Simulation summary

Within vdW-DF3-opt2, BiAgCl$_6$ (C2) is found to have an enthalpy of formation of -0.73 eV per atom.
Ru$_2$Ce$_3$B$_2$N$_3$ (I4/mmm) was studied in r2SCAN+rVV10, where its computed electronic band gap equals 0.00 eV.
GaAs with dopant densities of 10^17 cm⁻³ for Mg and 10^15 cm⁻³ for O after growth at 400 °C with anion share 0 was studied in VASP (PBEsol), where its log₁₀(p/cm⁻³) equals 17.00 and its supersaturation in energy terms equals 1.06 eV.
Within HSE, zirconium nitride fluoride (ZrNF) (Pnma) is found to have a computed minimum direct energy gap of 4.74 eV.
The (100) surface of ScPS (Pnma) was studied in r²SCAN, where its γ$_{surf}$ equals 0.37 J/m2.
Within r²SCAN, a (310)-oriented surface of BeIr (Pm-3m) is found to have a γ$_{surf}$ of 2.71 J/m2.
Within HSE, SnBaLi$_2$S$_4$ (I-42m) is found to have a computed minimum direct energy gap of 3.58 eV. In the lab, it shows a band gap of 3.07 eV (tetragonal).
cesium hexaiodozirconate (Cs$_2$ZrI$_6$) (Fm-3m) was studied in HSE, where its computed electronic band gap equals 2.61 eV.
Within r²SCAN, Si: the Si(001) surface with 3 O and 3 H added, structure 6bb401 is found to have an energy relative to the initial configuration of -4.00 eV.
A (210)-oriented surface of In$_8$Ac$_3$La$_3$Ba$_2$ (Pm-3m) was studied in r2SCAN+rVV10, where its γ$_{surf}$ equals 0.88 J/m2.
Within r²SCAN, RhLi$_3$F$_6$ (R3) is found to have an enthalpy of formation of -2.65 eV per atom.
Within GGA-PBE, Ga$_3$Rh$_2$ (P-3m1) is found to have an average volume per atom of 15.9 Å^3/atom.
Within r2SCAN+rVV10, a (10-11)-oriented surface of NiBaPoO$_6$ (P312) (spin polarization neglected) (remark: may be polar) is found to have a γ$_{surf}$ of 0.87 J/m2.
Within our DFT code (PBEsol), MgO: MgO with 2 B and 1 C added, and 1 Mg removed, in charge state −2, structure ec469c is found to have an energy relative to the initial configuration of -2.29 eV.
KCaF3 (Pnma) was studied in r2SCAN+rVV10, where its volumetric mass density equals 2.78 g/cm3, its signed distance to the hull of all other phases (positive above) equals 8 meV per atom and its cohesive energy equals 4.91 eV per atom. In the lab, KCaF3 (Pnma) shows a density of 2.67 g/cm³ (single crystal, laser host, lightly Yb-doped).
Within r²SCAN, Ir$_3$ZrB$_4$ (P6$_3$/m) is found to have a volumetric mass density of 13.44 g/cm3, a signed distance to the hull of all other phases (positive above) of 4 meV per atom, a cohesive energy of 7.05 eV per atom and a DOS at E$_F$ of 0.32 per eV per atom.
Within PBE barriers and bonds in kinetic Monte Carlo, Pd on Pd(100) at +2% strain, at 540 K and 0.3 ML/s is found to have a log₁₀(N$_{isl}$/cm⁻²) of 12.03 and a seed-layer fraction not covered at 1 monolayers of 3.27 %.
CaRuZnH6 (F-43m) was studied in GGA-PBEsol, where its enthalpy of formation equals -0.32 eV per atom.
LaScSe3 (Pnma) was studied in r²SCAN, where its average volume per atom equals 25.9 Å^3/atom.
Within GGA-PBE, OsRe$_3$ZrCe (P-3m1) is found to have an enthalpy of formation of -0.25 eV per atom.
A (110)-oriented surface of Heusler InNi$_2$Sc was studied in RPBE, where its carbon adsorption energy calculated with the RPBE functional equals 1.68 eV.
Within VASP (PBEsol), AlAs:Si (N_Si = 10^17.2 cm⁻³, T$_{growth}$ = 900 °C, anion share = 0.1) is found to have a log₁₀(p/cm⁻³) of 16.78, a log₁₀(solubility/cm⁻³) of 18.72 and a supersaturation in energy terms of -0.368 eV.
Within r2SCAN+rVV10, potassium lead tribromide (KPbBr$_3$) (R-3) is found to have an average volume per atom of 37.9 Å^3/atom.
Within HSE, TlAsO$_3$ (R-3) is found to have a computed minimum direct energy gap of 3.38 eV.